DFT (PBE) predicts that a neutral silicon-on-germanium antisite defect (Si_Ge) (next to 1 Ge and 3 Si) in trigonal Ge₃Si₃C₂ in P3m1 (32-atom simulation cell, with respect to the elemental phases) has a formation energy of -0.3 eV.
PBE+D3(BJ) gives a neutral Se-on-S antisite (site 2 of 4) in Mo3S4SeTe in Cm (27-atom cell, from the pure elements) a formation energy of 0.5 eV.
DFT-LDA predicts that a neutral fluorine interstitial defect (Fᵢ) in monoclinic sodium hydroxide (24-atom simulation cell, with respect to the elemental phases) (remark: doubtful: it includes the strain energy of another functional's geometry) has a formation energy of -2.2 eV.
SevenNet-0 (machine-learned potential) predicts that a neutral molybdenum-on-tungsten antisite defect (Mo_W) (next to 6 Te) in trigonal MoWS₂Te₂ in P3m1 (36-atom simulation cell, with respect to the elemental phases) (remark: doubtful: it includes the strain energy of another functional's geometry) has a formation energy of -0.6 eV.
PET-OMat-S (machine-learned potential) gives a neutral Ta-on-Ru antisite (site 1 of 2) in ScTaRu2Si2 in Pmn21 (24-atom cell, from the pure elements) a formation energy of 1.6 eV.
DFT (PBE) gives a neutral O vacancy (10-fold site) in Hf3ZrO8 in I-42m (24-atom cell, from the pure elements) a formation energy of 6.1 eV.
TPSS gives a neutral Nb vacancy in C15 NbCr2 in Fd-3m (24-atom cell, Cr-rich) (remark: doubtful: it includes the strain energy of another functional's geometry) a formation energy of 4.5 eV.
PET-OMat-S+D3(BJ) (machine-learned potential) predicts that a neutral tin interstitial (Snᵢ) in trigonal Sn₂ZrS₄Se₂ in P3m1 (36-atom simulation cell, with respect to the elemental phases) has a formation energy of 0.4 eV.
DFT (PBE) predicts that a neutral niobium vacancy (V_Nb) in trigonal NbHfN₂ in P3m1 (36-atom simulation cell, with respect to the elemental phases) has a formation energy of 2.7 eV.
MACE-MPA-0 (machine-learned potential) gives a neutral Na vacancy in NaNCO in R3m (52-atom cell, from the pure elements) a formation energy of 2.7 eV.
PBE+D3(BJ) gives a neutral gallium vacancy (V_Ga) (site 2 of 2) in rhombohedral AlGa₂InO₆ in R3 (40-atom simulation cell, with respect to the elemental phases) (remark: doubtful: it includes the strain energy of another functional's geometry) a formation energy of 9.3 eV.
PBEsol+D3(BJ) predicts that a neutral sulfur-on-indium antisite defect (S_In) (site 1 of 2) in hexagonal InS (indium monosulfide) in P6̄m2 (indium-rich, 32 atoms/cell) (remark: doubtful: it includes the strain energy of another functional's geometry) has a formation energy of 3.7 eV.